DFT results

compound, symmetry, case, theory, remark, result
In5GaP3Sb3, "Pmm2, orthorhombic", -, DFT-r2SCAN, doubtful, k at 589 nm 0.846
AuInS2, "Pna2_1, orthorhombic", -, DFT-r2SCAN, doubtful: two programs disagree under PBEsol, k at 589 nm 0.002
Ca2IrO4, "Cmce, orthorhombic", under 8 GPa, DFT-r2SCAN, -, k at 589 nm 0.020; real refractive index (193 nm) 2.258; k at 193 nm 0.877
In4AlP4Sb, Imm2, at 4 GPa, DFT-HSE06, doubtful, k at 589 nm 0.182; real refractive index (193 nm) 1.578
K2H4CoTe2O10, "P-1, triclinic", -, DFT-PBEsol, -, k at 589 nm 0.277; real refractive index (193 nm) 2.019
Hf3GeO, "Cmcm, orthorhombic", -, DFT-PBEsol, doubtful: two programs disagree under PBEsol, k at 589 nm 2.732; k at 193 nm 1.883
Bi4Ti3O12, "I4/mmm, tetragonal", under 2.5 GPa, DFT-HSE06, -, k at 589 nm 0.000
β-Mo2N, -, -, DFT-r2SCAN, doubtful: two programs disagree under PBEsol, k at 589 nm 3.342; k at 193 nm 2.526